Simulation summary

Within r2SCAN, hexagonal CaLa2Si6 (space group P6/mmm) is found to have a density ρ of 4.21 g cm⁻³.
Within r2SCAN, monoclinic TlPu3F10 (space group C2/m) is found to have a density ρ of 8.38 g cm⁻³.
Ba2RuIrO6 (space group R-3m) was studied in r2SCAN, where its density ρ equals 8.01 g cm⁻³.
cubic CaPt4Bi (space group F-43m) was studied in r2SCAN, where its density ρ equals 15.2 g cm⁻³.